First-principles data

* SiS2 [P21/c]: r2SCAN+rVV10 effective mass of electrons 0.72 m0
* NaH2PO2 [C2/m]: r2SCAN+rVV10 effective mass of electrons 1.10 m0